Calculated properties

| crystal | theory | remark | activation energy for migration of the Be–vacancy pair on Rh sites along [1-10] [eV] | activation energy for migration of the Be–vacancy pair on Rh sites along [33-2] [eV] | activation energy for migration of the Be interstitial or interstitialcy along [1-10] [eV] | activation energy for migration of the Be interstitial or interstitialcy along [33-2] [eV] |
|---|---|---|---|---|---|---|
| Be diffusion along the Σ11 symmetric tilt grain boundary of fcc Rh with boundary plane (113) and tilt axis [1-10] | r2SCAN | this method missed its lab check | 1.09 | 1.33 | 2.43 | 2.79 |